First-principles data

Within DFT-HSE06, O on As's site next to Se on As's site in zinc-blende GaAs (space group F-43m) (charge +1, spin 1/2, about Cs symmetry, nucleus: As with 4 Ga at 2.45 to 2.46 Å, 6.22 Å from the atom with the most spin, mean of 2 alike) (remark: this charge is never the stable one; rough, as it's sensitive to the k-mesh) is found to have a quadrupole coupling constant e²qQ/h of ⁷⁵As of -6.00 MHz and a η of 0.40.